When MoWNbS6 (#156) (+3% uniaxial strain along [11-20]) is calculated with rVV10, the density of states within about 0.2 eV of the Fermi energy is 0.322 states/eV per atom, the energy difference ΔE with respect to the unstrained lattice is 8.579 meV/atom and the σ_uniaxial (tensile > 0) is 4.703 GPa.
We ran GFN1-xTB (tight binding) on TiS2 (#194) (remark: doubtful: it relaxed to a cell whose proportions differ from the given one's by over 8%) and found that its density of states within about 0.2 eV of the Fermi energy is 1.321 states/eV per atom and its E − E(C2/m) is 156.4 meV/atom.
When Al3CoW2 (#166) (+1.5% biaxial strain in the (0001) plane) is calculated with BLYP, the density of states within about 0.2 eV of the Fermi energy is 0.309 states/eV per atom.
We ran HSE06 on SrCaCo4As4 (I422) and found that its density of states within about 0.2 eV of the Fermi energy is 0.259 states/eV per atom.